We ran r²SCAN on the Ru_Mo + C_i defect complex in Mo (space group #229) (108-site supercell, pair separation 2.11 Å, 4 common host neighbors, C coordinated by 5 Mo) (remark: not checked against measurements; may not be converged with the k-mesh) and found that its binding energy (positive if they attract) is -0.013 eV.